low-density a-InGaZnO<sub>4</sub> (ρ = 4.75 g/cm³), O atom (neighbours Ga at 1.83 Å (which has 4 O), Zn at 1.98 Å (4 O), In at 2.18 Å (3 O); 3.72 Å from the defect) at an O vacancy (charge 0; the missing O was bonded to 3 In; nearest metals In at 1.9 Å, In at 2.0 Å, In at 3.0 Å, Zn at 3.3 Å and In at 3.6 Å); r2SCAN (remark: such values missed their lab check; a learned potential made the glass); C_Q (e²qQ/h) of ¹⁷O: 5.52 MHz; quadrupolar asymmetry: 0.40